DFT results

Within DFT (LDA), GeSi3Ta2 in #8 is found to have a density of states within about 0.2 eV of the Fermi energy of 0.280 states/eV per atom. Au2BiCu2Sn in #107 was studied in DFT-PBEsol, where its density of states within about 0.2 eV of the Fermi energy equals 0.312 states/eV per atom. Within DFT-HSE06, CdO5Sn4 in #119 (at the lattice parameters of CdZn4O5) is found to have a density of states within about 0.2 eV of the Fermi energy of 0.174 states/eV per atom. Within DFT (LDA), B2 VRu in Pm-3m is found to have a density of states within about 0.2 eV of the Fermi energy of 1.669 states/eV per atom and an average vF of 3.010 10⁵ m/s. BaAu2Sn in R-3m was studied in DFT (LDA), where its density of states within about 0.2 eV of the Fermi energy equals 0.470 states/eV per atom and its average vF equals 6.849 10⁵ m/s. ScZrNi4Al2 in P-6m2 was studied in HSE12s+SOC, where its density of states within about 0.2 eV of the Fermi energy equals 0.592 states/eV per atom. Within WC, AgAuLa2 in #160 is found to have a density of states within about 0.2 eV of the Fermi energy of 1.293 states/eV per atom and an average vF of 1.846 10⁵ m/s. Within DFT-r2SCAN, NiAuSn in I4/mmm (+1.5% uniaxial strain along [100]) is found to have a density of states within about 0.2 eV of the Fermi energy of 0.646 states/eV per atom, a strain-induced change in total energy of 1.289 meV/atom and an applied uniaxial stress (σ > 0 for tension) of 1.494 GPa. Within DFT (LDA), AgAu2La in #139 is found to have a density of states within about 0.2 eV of the Fermi energy of 0.420 states/eV per atom and an average vF of 6.865 10⁵ m/s. Within DFT-PBEsol, CdCu2SSnTe3 in #8 (external pressure of 0.5 GPa) is found to have a density of states within about 0.2 eV of the Fermi energy of 0.051 states/eV per atom. AsCoS in #31 was studied in DFT (LDA), where its density of states within about 0.2 eV of the Fermi energy equals 0.107 states/eV per atom. Within DFT-PBEsol, ThCr2Si2-type Co2Si2Sr is found to have a density of states within about 0.2 eV of the Fermi energy of 0.445 states/eV per atom. NbSbTa2 in #131 was studied in SCAN, where its density of states within about 0.2 eV of the Fermi energy equals 0.470 states/eV per atom. Al5NbTaTi in #123 was studied in DFT-r2SCAN, where its density of states within about 0.2 eV of the Fermi energy equals 0.312 states/eV per atom. Within PBEsol+SOC, HfAu3 in I4/mmm is found to have a density of states within about 0.2 eV of the Fermi energy of 0.486 states/eV per atom and an average vF of 5.891 10⁵ m/s. Within DFT-PBEsol, AuLaSnZn2 in #107 is found to have a density of states within about 0.2 eV of the Fermi energy of 0.417 states/eV per atom, a Hill-averaged shear modulus GH of 28.98 GPa, a modulus of elasticity (Hill average) of 78.02 GPa, a C11 of 132.4 GPa, a C12 of 47.49 GPa and a C13 of 73.32 GPa. Co3N in #182 was studied in DFT-HSE06, where its density of states within about 0.2 eV of the Fermi energy equals 0.227 states/eV per atom, its spin polarization near the Fermi level equals -83.94 % and its maximum site-projected spin moment equals 2.145 μB. Within DFT-r2SCAN, MnPbY in #194 is found to have a density of states within about 0.2 eV of the Fermi energy of 0.869 states/eV per atom, a spin polarization near the Fermi level of -57.43 % and a maximum site-projected spin moment of 4.203 μB. AuCu2S4Sb in #121 (ε_[001] = +2%, uniaxial) was studied in DFT-r2SCAN, where its density of states within about 0.2 eV of the Fermi energy equals 0.101 states/eV per atom, its strain-induced change in total energy equals 1.064 meV/atom and its applied uniaxial stress (σ > 0 for tension) equals 0.808 GPa. CY3 in #167 (at the lattice parameters of Y3O) was studied in OFR2, where its density of states within about 0.2 eV of the Fermi energy equals 1.339 states/eV per atom. Within DFT-PBEsol, Ti3NbCN3 in P4/mmm (on the lattice of Ti3HfCN3) is found to have a density of states within about 0.2 eV of the Fermi energy of 0.401 states/eV per atom. MnIrRhSn in Pmmm (on the lattice of MnCoIrSn) was studied in DFT-PBEsol, where its density of states within about 0.2 eV of the Fermi energy equals 0.634 states/eV per atom, its average vF equals 3.388 10⁵ m/s, its spin polarization near the Fermi level equals 32.08 % and its maximum site-projected spin moment equals 3.535 μB. Within MS-PBEl, Ga3AlP2Sb2 in P3m1 is found to have a density of states within about 0.2 eV of the Fermi energy of 0.029 states/eV per atom. Within optB86b-vdW, BaMgCu2P2 in P-3m1 (+1% biaxial strain in the (11-20) plane, other dimensions held) is found to have a density of states within about 0.2 eV of the Fermi energy of 0.119 states/eV per atom.